Simulation summary

gas-phase reaction Al(acac)3 + HF → AlF(acac)2 + Hacac, acac: acetylacetonato / r²SCAN-D4//PBE0-D3(BJ) (remark: not checked against measurements; the barrier from the reactants' complex may be much higher) / apparent enthalpy barrier of the single step at 298 K, relative to infinitely separated reactants: 102.1 kJ/mol
gas-phase protolysis Mo(CH2CHCH2)Cp(CO)2 + HCOOH → Mo(CH2CHCH2)(HCOO)(CO)2 + CpH / ωB97M-V//ωB97X-D3(BJ) (remark: this method missed its lab check on activation energies; part of the path wasn't followed, so the barrier may be higher) / singlet TS enthalpy relative to isolated reactants (T = 298 K): 150.9 kJ/mol
the gas-phase reaction cyclo[C(CH(CH3)2)CH2CH2C(CH3)CHCH] → cyclo[C(C(CH3)2)CH2CHC(CH3)CHCH] + H2 / PBE0-D3(BJ) (remark: the same calculation in ωB97M-V missed its lab check on main-group barriers) / enthalpy of activation at 298 K for a single step: 422.5 kJ/mol / S(TS) − S(reactants) at 298 K and 1 bar, single step: -1 J/(mol K)
gas-phase reaction HfCpCl3 + Si(NH2)(OSiH3)3 → Hf(NH2)CpCl2 + SiCl(OSiH3)3, second reactant: a molecular model of an amino group on oxide; surface modeled: silicon oxynitride / r²SCAN-D4//ωB97X-D3(BJ) (remark: not checked against measurements; the saddle lies below the separated products; another of the model's groups binds in the highest saddle, which may lie too low) / singlet TS enthalpy relative to isolated reactants (T = 298 K): 30.8 kJ/mol
the gas-phase reaction AlHMe2 + NH3 → AlHMe(NH2) + CH4 / ωB97M-V//PBE0-D3(BJ) (remark: not checked against measurements; the barrier from the reactants' complex may be much higher) / apparent enthalpy barrier of the single step at 298 K, relative to infinitely separated reactants: 17.6 kJ/mol / Δ‡G (one step, 298 K, 1 bar, from separated reactants): 63 kJ/mol / Δ‡G (one step, 500 K, 1 bar, from separated reactants): 93 kJ/mol / Δ‡G (one step, 700 K, 1 bar, from separated reactants): 122 kJ/mol
gas-phase abstraction Ru(C2H5)Cp(CO)2 + CH3 → Ru(CH3CH)Cp(CO)2 + CH4 / ωB97M-V//ωB97X-D3(BJ) (remark: this method missed its lab check on activation energies) / ΔH‡(298 K) relative to separated reactants on the doublet surface: 35.8 kJ/mol
gas-phase reaction SiH3(NEt2) → SiH4 + EtN=CHMe / ωB97M-V//PBE0-D3(BJ) (remark: not checked against measurements) / ΔH‡ (298 K), one step: 297.4 kJ/mol / ΔG‡ (298 K, 1 bar), one step: 299 kJ/mol / ΔG‡ (500 K, 1 bar), one step: 300 kJ/mol / ΔG‡ (700 K, 1 bar), one step: 299 kJ/mol
gas-phase reaction HfCpCl3 + Si(OCH3)(OSiH3)3 → Hf(CH3O)CpCl2 + SiCl(OSiH3)3, second reactant: a molecular model of a methoxy group; surface modeled: silica / ωB97M-V//ωB97X-D3(BJ) (remark: not checked against measurements; the saddle lies below the separated products; another of the model's groups binds in the highest saddle, which may lie too low) / singlet TS enthalpy relative to isolated reactants (T = 298 K): 23.2 kJ/mol